When Na_Cs in CsK₂Au₃Sb₂ [R-3m] (1 out of 4) is calculated with PET-MAD-S 1.6 (machine-learned potential), the substitutional energy is 0.82 eV. We ran DFT (LDA) on Sb_Pt in fluorite-type PtSn₂ [Fm-3m] (1 out of 8) (remark: doubtful: it includes the strain energy of another functional's geometry) and found that its substitutional energy is 2.86 eV. We ran DFT (r2SCAN) on La substituting for Ba in BaV3O8 [P21/m] (1 in 4) and found that its substitutional energy is -0.12 eV. We ran DFT (LDA) on S_P (site 2 of 3) in Al₆AsP₅ [Cm] (1 out of 15) (remark: doubtful: it includes the strain energy of another functional's geometry) and found that its substitutional energy is -0.12 eV. We ran DFT (r2SCAN) on Si_Ga in ordered In₀.₄Ga₀.₄Al₀.₂Sb [I-4m2] (1 out of 6) (remark: doubtful) and found that its substitutional energy is 1.56 eV. We ran DFT (LDA) on Sn substituting for Ag (site 1 of 2) in 4H-Ag [P63/mmc] (1 in 36) (remark: doubtful: it includes the strain energy of another functional's geometry) and found that its substitutional energy is -0.37 eV. When I_Te (site 2 of 3) in ordered W₀.₂₅Mo₀.₇₅Se₁.₂₅Te₀.₇₅ [Pm] (1 out of 6) is calculated with r²SCAN+rVV10, the substitutional energy is 0.93 eV. When P_Te (site 2 of 2) in RbTe [P-62m] (1 out of 18) is calculated with DFT-PBEsol (remark: doubtful: the cells may differ in a second way, such as a distortion that only some of them made, so their differences needn't come from the stated change), the substitutional energy is 1.71 eV. We ran DFT (r2SCAN) on Au_Pt (next to 4 Pd and 8 Pt) in MoPt₆Pd [P4/mmm] (1 out of 24) and found that its substitutional energy is 0.35 eV. When Ga substituting for Pt in A15 V3Pt [Pm-3n] (1 in 8) is calculated with DFT-PBEsol, the substitutional energy is 0.57 eV. We ran DFT-PBEsol on Bi_Mg in MgV₂O₄ [I4₁/amd] (1 out of 4) (remark: not the ground state) and found that its substitutional energy is 5.52 eV. When Bi_Te in K₃TaSeTe₃ [R3m] (1 out of 12) is calculated with r²SCAN+D3(BJ) (remark: doubtful: it includes the strain energy of another functional's geometry), the substitutional energy is 2.44 eV. When Zr_Ti in CsCl-type BeTi (1 out of 32) is calculated with DFT (r2SCAN), the substitutional energy is 0.35 eV. We ran DFT (r2SCAN) on Ni_Si in titanium disilicide [P3₂12] (1 out of 18) and found that its substitutional energy is 1.46 eV. When Te_Br in a sheet of Sr₂SeBr₂ (1 out of 14) is calculated with DFT-PBEsol, the substitutional energy is 3.35 eV. When Ti substituting for Ta in TaNbW2 [P4/mmm] (1 in 8) is calculated with r²SCAN+SOC, the substitutional energy is 0.48 eV. We ran DFT (LDA) on Se_Te (next to 3 Ta) in Hf₂TaS₄Te₂ [P3m1] (1 out of 8) (remark: doubtful: it includes the strain energy of another functional's geometry) and found that its substitutional energy is -0.69 eV. When Si substituting for Se in cinnabar-type HgSe [P3221] (1 in 12) is calculated with r²SCAN+D3(BJ), the substitutional energy is 2.44 eV. When Zr_Sc in ScNi₄As₂ [P4₂/mnm] (1 out of 4) is calculated with DFT (r2SCAN), the substitutional energy is 0.28 eV. We ran SevenNet-l3i5 (machine-learned potential) on Ce_Y in rock salt yttrium nitride (1 out of 16) and found that its substitutional energy is 0.15 eV. We ran DFT (r2SCAN) on Au_Hf in HfNi₂Si₂ [I4/mmm] (1 out of 5) and found that its substitutional energy is 4.17 eV. We ran DFT (r2SCAN) on Al substituting for Zn (site 2 of 4) in Hf3VZn8 [Cm] (1 in 24) and found that its substitutional energy is -0.38 eV. When Sb_Te in a sheet of Ti₂TeSe₆ (1 out of 5) is calculated with hybrid DFT (HSE06) (remark: doubtful: it includes the strain energy of another functional's geometry), the substitutional energy is -0.58 eV. We ran BEEF-vdW on Zn_In in CaAu₂In [P6₃/mmc] (1 out of 8) and found that its substitutional energy is 0.12 eV. When Al_Si (next to 3 Ge and 1 Si) in ordered Ge₀.₇₅Si₀.₂₅ [C2] (1 out of 6) is calculated with optB88-vdW (remark: doubtful: it includes the strain energy of another functional's geometry), the substitutional energy is 0.10 eV. We ran rVV10 on N_S (next to 3 Hf) in HfSn₂S₂Se₄ [P3m1] (1 out of 8) and found that its substitutional energy is 1.55 eV. We ran r²SCAN+rVV10 on Sr_Y in YAg₂Si₂ [I4/mmm] (1 out of 5) and found that its substitutional energy is 0.63 eV. When Li_Ir in CuAu-type NbIr (1 out of 16) is calculated with DFT (r2SCAN), the substitutional energy is 1.64 eV. When Sb_As in ordered RhNiAs₀.₅P₀.₅ [P4mm] (1 out of 4) is calculated with MACE-MPA-0 (machine-learned potential), the substitutional energy is 0.76 eV. We ran r²SCAN+rVV10 on Mg_Bi in mullite-type Bi₂Fe₄O₉ (1 out of 4) (remark: not the ground state; doubtful: it includes the strain energy of another functional's geometry) and found that its substitutional energy is -1.43 eV. When Bi_Ti in B2 TiCo [Pm-3m] (1 out of 16) is calculated with DFT (r2SCAN), the substitutional energy is 1.79 eV. When Mn_Nb in monoclinic aluminum niobate (1 out of 6) is calculated with DFT (r2SCAN), the substitutional energy is 5.86 eV.